With r2SCAN+rVV10 with HSE06 band edges, we obtain for a vacant H site in H$_{10}$N$_{6}$P$_{2}$S [P2$_{1}$/c, #14] (4e site (0.47, 0.23, 0.7), in equilibrium with the decomposition products of the host) (remark: further charges may be stable) a formation energy with Fermi level in mid gap of 0.98 eV.

With r2SCAN with HSE06 band edges, we obtain for a vacant Er site in Bi$_{2}$ClErO$_{4}$ [P4/mmm, #123] (growth conditions most conducive to defect formation) (remark: further charges may be stable) a formation energy with Fermi level in mid gap of 5.12 eV.

Calculations on Ca$_{2}$N$_{3}$Ta(110) [Cmc2$_{1}$, #36] (N termination above CaTaN) with r2SCAN meta-GGA yield a computed gap at face of 1.49 eV.

Calculations on electron self-trapping in AsCdPSi [Cc, #9] with r2SCAN meta-GGA (remark: no self-trapped carrier was found) yield a trapping energy of 0.00 eV.

With r2SCAN with HSE06 band edges, we obtain for a Zr-on-W antisite defect in zirconium tungsten phosphate [Pbcn, #60] a transition level above valence band (-1/-2) of 2.09 eV and a transition level below conduction band (-1/-2) of 3.18 eV.

With r2SCAN meta-GGA, we obtain for Ga$_{2}$Ta(010) [Cmcm, #63] (Ta termination above Ga) a work function of 3.94 eV.

With r2SCAN with HSE06 band edges, we obtain for a substitutional Zr impurity at the Y site in CuO$_{8}$W$_{2}$Y [P$\bar{1}$, #2] (remark: further charges may be stable) a zero phonon line (hole capture at charge 0) of 1.68 eV, a relaxation energy (hole capture at charge 0) of 0.55 eV, a mean phonon energy (hole capture at charge 0) of 69 meV, a lower bound on the Huang Rhys factor (hole capture at charge 0) of 7.9, a classical barrier to nonradiative capture (hole capture at charge 0) of 0.59 eV and an emission peak if radiative (hole capture at charge 0) of 1.13 eV.

With r2SCAN meta-GGA, we obtain for AgNSc$_{3}$(101) [I4/mcm, #140] (Sc termination above ScAg) a work function of 3.86 eV.

With r2SCAN with HSE06 band edges, we obtain for N on S's site in La3MgAlS7 [P63] (site 2b at 1/3 2/3 0.78) (remark: further charges may be stable) a zero phonon line (electron capture at charge 0) of 2.97 eV, a relaxation energy (electron capture at charge 0) of 0.58 eV, a mean phonon energy (electron capture at charge 0) of 29 meV, a lower bound on the Huang Rhys factor (electron capture at charge 0) of 20.0, a classical barrier to nonradiative capture (electron capture at charge 0) of 2.45 eV and an emission peak if radiative (electron capture at charge 0) of 2.38 eV.

With DD-RSH-CAM, we obtain for interstitial H in CaAu2O4 [I41/a] (remark: further charges may be stable) a transition level above valence band (+1/0) of 2.80 eV and a transition level below conduction band (+1/0) of 1.36 eV.

Calculations on FPSrZn(101) [P4/nmm, #129] (P termination above ZnF, from the bulk band edges) with r2SCAN meta-GGA yield an ionization potential of 4.59 eV.

With r2SCAN meta-GGA, we obtain for Ga$_{2}$IrRhSr(101) [I$\bar{4}$m2, #119] (Ga termination above Ir) a work function of 4.51 eV.

With r2SCAN with HSE06 band edges, we obtain for a substitutional Zn impurity at the Ga site in gallium iodate [P6$_{3}$, #173] (remark: further charges may be stable) a zero phonon line (electron capture at charge 0) of 3.64 eV, a relaxation energy (electron capture at charge 0) of 0.99 eV, a mean phonon energy (electron capture at charge 0) of 50 meV, a lower bound on the Huang Rhys factor (electron capture at charge 0) of 19.6, a classical barrier to nonradiative capture (electron capture at charge 0) of 1.78 eV and an emission peak if radiative (electron capture at charge 0) of 2.65 eV.

With r2SCAN meta-GGA, we obtain for a randomly mixed alloy of Ca$_{4}$Ir$_{0.5}$Pt$_{0.5}$O$_{6}$ [R$\bar{3}$c, #167] a mean sizes of spin moments in atomic spheres (Ir) of 0.46 μB.

With r2SCAN meta-GGA, we obtain for AgCIrY$_{2}$(110) [P4/mmm, #123] (half a layer of Y termination above IrAgC) a surface energy of 1.72 J/m².

Calculations on a substitutional Sb impurity at the Ge site in wurtzstannite copper zinc germanium sulfide with HSE06 hybrid DFT yield a transition level above valence band (+1/0) of 0.78 eV, a transition level below conduction band (+1/0) of 0.99 eV, a transition level above valence band (0/-1) of 1.11 eV and a transition level below conduction band (0/-1) of 0.66 eV.